## gaseous Mo2F8O2 in the saturated vapor over solid MoOF4, chain structure, space group P21/c, 8 formula units per primitive cell
r2SCAN+rVV10//rev-vdW-DF2 results
remark: the same calculation in rev-vdW-DF2 missed its lab check on differences between like compounds; melting and decomposition are ignored
mole fraction (at the temperature where the vapor pressure is 1 Torr): 0.027

## gaseous GaC4Cl2H10N in the saturated vapor over solid Ga2(NHtBu)2Cl4, molecular solid, P21/c, 2 f.u. per primitive cell
rev-vdW-DF2 results
remark: this method missed its lab check on differences between like compounds; melting and decomposition are ignored; this method overstates metal-organics' vapor pressures, on average over tenfold; a very soft mode may overstate the entropy and pressure; this functional's sublimation energies depend on the pseudopotentials
mole fraction (at the temperature where the vapor pressure is 1 Torr): 7.2e-07